Simulation summary

Q: What does r²SCAN+rVV10 give for a free-standing (001) film of 6 cation layers cut from polar orthorhombic (Pca21) ZrO2 (polar axis c, 1×2 cell, with 2 × (OH⁻ added on the positive face and H⁺ added on the negative face), doped with 1 N for O and 1 F for O per 53 Å² cell, dopants in the middle layers) (remark: not checked against measurements)?
A: The average number of cations coordinated to F is 3, the average bond length d$_{avg}$ at the F site is 2.300 Å, the average Bader charge of F is -0.82 e, the average number of cations coordinated to N is 4, the average bond length d$_{avg}$ at the N site is 2.140 Å and the average Bader charge of N is -1.67 e.